Simulation summary

## GaN(0001), with OH on three in four of the top Ga atoms and H2O on the rest, etch step *Ga + *OH + HCl(g) + H2O(g) → *Ga-Cl + H2O(g) + H2O(g) (HCl turning OH into H2O, with H2O as the proton's relay), 1.05 nm² cell
r2SCAN+rVV10 results
remark: the polar slab has an unscreened field; the surface is metastable, as it has a lower form
product-state Ga-Cl distance between the atoms intended to bond: 3.82 angstrom